Simulation summary

Task: estimate the r²SCAN result for Ga migration by the interstitial mechanism in GeO2 in P3121 (α-quartz, charge +3).
Answer: migration energy barrier along the [0 0 1] direction 0.34 eV and E_m (3D, upper bound) 1.28 eV

Task: estimate the RPA+ on r2SCAN's orbitals result for boron interstitial migration in GaP (singly negative).
Answer: activation energy for 3D migration 0.78 eV

Q: What does r²SCAN give for copper interstitial migration in monoclinic ZrO₂ (singly positive)?
A: The ΔE_m for migration in the (1 0 0) plane is 1.72 eV and the E_m (3D, upper bound) is 2.38 eV.

Task: estimate the RPA+ on HSE06's orbitals result for phosphorus interstitial migration in ZnTe (singly negative) (remark: The final single points moved r2SCAN's barrier by -0.15 eV, so it depends on the k-points, or on which electronic state a run finds; this method missed its lab check).
Answer: migration barrier at least along [1 0 -1] 0.54 eV

Task: estimate the r²SCAN result for oxygen-vacancy-assisted migration of oxygen-site chlorine in tetragonal SnO (triply positive) (remark: The lowest form's or the saddle's largest moves, in the smaller cell and then in HSE06, add up to over 0.8 Å, so HSE06's value is less sure).
Answer: ΔE_m for migration in the (0 0 1) plane 0.93 eV and E_m (3D, upper bound) 2.97 eV

Q: What does HSE06 give for K migration by the interstitial mechanism in CaF2 in Fm-3m (fluorite-type, charge +1)?
A: The migration barrier for 3D diffusion is 2.21 eV.

Task: estimate the r²SCAN result for H migration by the interstitial mechanism in SiC (4H, charge +1) (remark: this method missed its lab check).
Answer: ΔE_m for migration in the (0 0 1) plane 0.54 eV

Q: What does HSE06 give for indium interstitial migration in hexagonal La₂O₃ (singly positive)?
A: The ΔE_m for migration in the (0 0 1) plane is 0.62 eV.

Task: estimate the r²SCAN result for Sb migration by the interstitial mechanism in ZnSe in F-43m (zinc-blende, charge +3).
Answer: migration barrier for 3D diffusion 0.32 eV

Q: What does r²SCAN give for tungsten interstitial migration in AlN (doubly positive, unpaired electrons: 2) (remark: this method missed its lab check)?
A: The ΔE_m for migration in the (0 0 1) plane is 1.86 eV.

Task: estimate the CCSD(T) embedded in RPA+ result for manganese interstitial migration in zinc-blende BN (doubly positive, unpaired electrons: 1) (remark: If the spin changes on the way, to 3 unpaired electrons, the barrier in r2SCAN could be as low as 2.72 eV; If the spin changes on the way, to 3 unpaired electrons, the barrier in HSE06 could be as low as 2.59 eV; In earlier runs, with structures that HSE06 relaxed itself, its barrier was 2.96 eV, so r2SCAN's may not suit this or the later methods; this method missed its lab check).
Answer: activation energy for 3D migration 2.85 eV

Q: What does RPA+ on r2SCAN's orbitals give for argon interstitial migration in ordered zinc-blende InGaAs₂ (net charge 0) (remark: In r2SCAN, at the highest saddle, a mostly filled level lies 0.19 eV above the host's conduction edge, so with that method's gap the defect may not hold this charge there)?
A: The ΔE_m for migration in the (0 0 1) plane is 0.84 eV.

Task: estimate the r²SCAN result for lithium interstitial migration in CdTe (singly positive).
Answer: migration barrier for 3D diffusion 0.30 eV

Q: What does RPA+ on r2SCAN's orbitals give for V(Zn) migration in ZnO (doubly negative) (remark: not checked against measurements)?
A: The E_mig for one 3.24 Å hop (second-shortest jump length) is 1.05 eV.

Task: estimate the HSE06 result for phosphorus interstitial migration in bixbyite In₂O₃ (net charge +5) (remark: r2SCAN's barrier changed by -0.57 eV from the smaller supercell to the larger, so it may not be converged in the cell's size).
Answer: migration barrier for 3D diffusion 1.99 eV

Task: estimate the r2SCAN on a learned potential's paths result for Gd migration by the vacancy mechanism in Gd2Sn2O7 in Fd-3m (charge: 3, path: the easiest).
Answer: migration energy 2.91 eV

Q: What does HSE06 give for lanthanum interstitial migration in monoclinic HfO₂ (triply positive) (remark: In r2SCAN a form with the displaced host atom further from the guest, or the host further rearranged, lies up to 0.1 eV below the lowest compact form; this method missed its lab check)?
A: The diffusion barrier along [1 1 0] is 2.08 eV.

Q: What does RPA+ on r2SCAN's orbitals give for zinc interstitial migration in anatase TiO₂ (doubly positive) (remark: this method missed its lab check)?
A: The activation energy for 3D migration is 0.68 eV.

Q: What does RPA+ on HSE06's orbitals give for zinc interstitial migration in bulk 2H-MoS₂ (doubly positive) (remark: The program warned of gap_may_close; this method missed its lab check)?
A: The ΔE_m for migration in the (0 0 1) plane is 0.51 eV.

Q: What does RPA+ on r2SCAN's orbitals give for As migration by the interstitial mechanism in Y2O3 (bixbyite, charge -1) (remark: this method missed its lab check)?
A: The activation energy for 3D migration is 1.17 eV.

Task: estimate the RPA+ on HSE06's orbitals result for aluminum interstitial migration in β-Ga₂O₃ (triply positive) (remark: this method missed its lab check).
Answer: diffusion barrier along [0 0 1] 0.75 eV

Task: estimate the r²SCAN result for cobalt-vacancy-assisted migration of cobalt-site aluminum in fluorite-type CoSi₂.
Answer: migration barrier for 3D diffusion 3.02 eV and energy of the highest saddle point for an impurity jump 3.02 eV

Q: What does r²SCAN give for titanium interstitial migration in orthorhombic Si₂N₂O (doubly positive, unpaired electrons: 2)?
A: The migration energy barrier along the [0 0 1] direction is 0.90 eV.

Q: What does RPA+ on HSE06's orbitals give for hydrogen interstitial migration in Ge (singly negative) (remark: The program warned of gap_may_close)?
A: The activation energy for 3D migration is 0.64 eV.

Task: estimate the HSE06 result for chlorine interstitial migration in wurtzite BeO (singly negative) (remark: this method missed its lab check).
Answer: activation energy for 3D migration 2.00 eV

Task: estimate the HSE06 result for carbon-vacancy-assisted migration of carbon-site silicon in diamond-cubic C (doubly negative).
Answer: migration barrier for 3D diffusion 8.03 eV

Q: What does HSE06 on a learned potential's paths give for V(Ag) migration in Ag₃PS₄ in Pmn2₁, #31 (ion charge: 1, path: the easiest)?
A: The migration energy is 0.32 eV.

Q: What does CCSD(T) embedded in RPA+ give for V(I) migration in CsCl-type CsI (singly positive) (remark: not checked against measurements)?
A: The activation energy for one nearest-neighbor hop (4.62 Å) is 0.31 eV.

Task: estimate the r²SCAN result for nitrogen interstitial migration in corundum Al₂O₃ (triply positive) (remark: r2SCAN's barrier changed by +0.36 eV from the smaller supercell to the larger, so it may not be converged in the cell's size; this method missed its lab check).
Answer: activation energy for 3D migration 3.13 eV

Task: estimate the r²SCAN result for F migration by the vacancy mechanism in MgO (rock-salt, on O's site, paired with a vacancy of O, charge +1) (remark: At the highest saddle the closed shell isn't the lowest electronic state; this method missed its lab check).
Answer: activation energy for 3D migration 4.31 eV

Q: What does HSE06 on a learned potential's paths give for V(Mg) migration in Mg₂CdTeSe₂ in Cmc2₁, #36 (ion charge: 2, path: the easiest)?
A: The migration energy is 0.77 eV.

Task: estimate the r²SCAN result for nickel-vacancy-assisted migration of nickel-site gold in Ni.
Answer: migration barrier for 3D diffusion 1.25 eV, energy of the highest saddle point for an impurity jump 1.09 eV, Q (diffusion) 2.47 eV, E_form(vacancy) 1.52 eV and solute-vacancy binding energy (positive when binding is favorable) 0.31 eV
Experimentally, Ni (Fm-3m) has an activation energy of diffusion of 2.82 eV (for Au, dilute).